Formula & Space group & Method & Mean first-shell distance at the Ag site [Å] \\
\hline
BaSr$_{3}$Ag$_{4}$In$_{4}$ & Pm, No. 6 & r2SCAN meta-GGA & 2.934 \\